Simulation summary

- La3AgAl (space group C2/m): r2SCAN meta-GGA 3p orbital population per Al atom (occupied states) 2.1, occupied Al 3p band center relative to the Fermi level -1.59 eV
- NiPd8Pt2 (space group C2/m): r2SCAN meta-GGA magnetic moment per atom 0.39 μB per atom
- Ca2Ir3Ga9 (space group C2/c): r2SCAN meta-GGA zz component of the Ca electric-field-gradient tensor in its principal axis system -0.35 ×10²¹ V/m², EFG asymmetry parameter η at the Ca site 0.96, size of the Ca NMR quadrupolar coupling C_Q 0.348 MHz, Ca NQR frequency ν_NQR (highest line) 0.067 MHz
- Sc6Zn3Al (space group P2_1/m): r2SCAN meta-GGA magnetic moment per atom 0.00 μB per atom
- NdFeGe2 (space group P-1): r2SCAN meta-GGA ħω_p 2.06 eV, rms electron group velocity at E_F 2.75 ×10⁵ m/s, ρλ 35.3 ×10⁻¹⁶ Ω m², minimum plasma energy ħω_p 1.69 eV, ħω_p (max) 2.37 eV, ρ_0λ along the best axis 27.9 ×10⁻¹⁶ Ω m²
- K3PbNp3S8 (space group R-3m): r²SCAN+rVV10 lead 6s density of states at the Fermi energy per eV per lead atom 0.00, lead 6p density of states at the Fermi energy per eV per lead atom 0.019, neptunium 6d density of states at the Fermi energy per eV per neptunium atom 0.067, neptunium 5f density of states at the Fermi energy per eV per neptunium atom 1.26, sulfur 3p density of states at the Fermi energy per eV per sulfur atom 0.034
- SrCrF4 (space group I4/mcm): r²SCAN+U first-order pressure coefficient of the electronic gap 10.2 meV/GPa, calculated band gap volume deformation potential -0.73 eV, calculated dE_g^dir/d ln V 0.22 eV, slope of ln(magnetic moment) vs. ln(volume) 0.03, K 71.2 GPa
- BaCeBr6 (space group Cc): r²SCAN + spin-orbit coupling valence-band spin splitting 4 meV, spin-splitting coefficient α_VB 0.08 eV Å, spin-splitting energy ΔE (CB) 3 meV